Calculated properties

According to PBEsol ΔSCF on r²SCAN geometries, an interstitial H atom in monoclinic hafnium(IV) oxide (charge +1, atom: Hf with 7 O at 2.07 to 2.18 Å and 1 H at 2.35 Å, 2.3 Å from the defect) (remark: such values missed their lab check, which had only other elements; the frozen core may make Hf's shifts 10 to 20% too large) has a Hf 4f core-level shift relative to the perfect crystal of 0.35 eV.
According to PBEsol ΔSCF on HSE06 geometries, a Hf atom (bonded to 1 H at 1.96 Å and 6 O at 2.00 to 2.42 Å; bonded to the added H; 0.4 Å into the amorphous HfO2 from the interface) at interstitial H (charge -1; 0.9 Å into the amorphous SiO2 from the interface) in a stack of HfO₂ on SiO₂ (both amorphous) (remark: atoms' shifts narrowly missed their lab check; one small model of the interface; the frozen core made Hf's shifts 21% too large in test molecules; not converged with the cell's size) has a Hf 4f chemical shift relative to the same atom in the absence of the defect of -0.42 eV and an initial-state contribution to the Hf 4f core-level shift relative to the same atom without the defect of -0.28 eV.
At the PBEsol ΔSCF on r²SCAN geometries level, a Hf atom (bonded to 5 O at 1.90 to 2.31 Å; 2.3 Å from the defect's centre; 3.0 Å into the monoclinic HfO2(010) from the electrode's outer plane) at an O vacancy (2.0 Å into the monoclinic HfO2(010) from the electrode's outer plane) in a stack of monoclinic HfO2(010) between TiN(001) electrodes with 3.7 more O per nm² (remark: atoms' shifts narrowly missed their lab check; one small model of the interface; a lower structure may be missing; a final state screened by an electron from the metal, up to 1 eV under the poorly screened one; the frozen core made Hf's shifts 21% too large in test molecules) shows a Hf 4f chemical shift relative to the same atom in the absence of the defect of 0.00 eV, an initial-state contribution to the Hf 4f core-level shift relative to the same atom without the defect of 0.27 eV and a final-state term of ΔEB(Hf 4f) relative to the same atom in the defect-free model of -0.27 eV.